{"formula": "O vacancy filled by one H in amorphous In-Sn-Zn oxide, In:Sn:Zn atomic ratio 4:1:1", "case": "charge 0, with H bonded to Sn at 2.02 Å, In at 2.18 Å, and 2.85 Å from the nearest O", "xc": "DFT (r2SCAN)", "remark": "a learned potential made the glass", "Bader charge of the hydrogen atom [e]": -0.45}